Computed values

[BEEF-vdW] rhombohedral PdRaCl6 [R-3m]: heat of formation = -1.30 eV per atom